With r2SCAN, we obtain for Hf on Si's site next to a vacancy of O in alpha-quartz SiO2 (P3221) (charge 0) (remark: the vacancy's electrons may be shared out unevenly) an atoms-in-molecules (AIM) charge of one silicon atom 2.1 Å from the defect's center of 1.99 e, a mean Bader charge per atom for 2 O atoms lying 2.2 Å from the defect center of -1.42 e, an atoms-in-molecules (AIM) charge of one oxygen atom 2.3 Å from the defect's center of -1.43 e, an atoms-in-molecules (AIM) charge of one oxygen atom 3.0 Å from the defect's center of -1.62 e, an atoms-in-molecules (AIM) charge of one oxygen atom 3.2 Å from the defect's center of -1.62 e and a mean Bader charge per atom for 2 O atoms lying 3.3 Å from the defect center of -1.62 e.
With DD-RSH-CAM, we obtain for Co on In's site in zinc-blende InSb (F-43m) (remark: a further charge may be stable; this method missed its lab check) a highest stable charge q of 0.00 e and a minimum stable charge q_min of -1 e.
With r2SCAN ΔSCF, we obtain for an O atom (neighbours Ga at 1.87 Å (which has 4 O), In at 2.03 Å (5 O), In at 2.19 Å (5 O); 2.39 Å from the defect) at an O vacancy (charge +2; the missing O was bonded to 1 In and 2 Zn; nearest metals Zn at 2.2 Å, In at 2.4 Å, Zn at 3.0 Å, Ga at 3.1 Å and Ga at 3.2 Å) in low-density a-InGaZnO4 (ρ = 5.24 g/cm³) (remark: not checked against measurements; a learned potential made the glass; without the cell's charged background, about 0.2 eV higher per unit of positive charge) an EB(O 1s) − ⟨EB(O 1s, defect-free film)⟩ of 0.76 eV.
With r2SCAN-D4//ωB97X-D3(BJ), we obtain for the gas-phase dissociation InMe(OH)2 → InMe(OH) + OH (remark: not checked against measurements) a 0 K bond dissociation energy of 3.57 eV.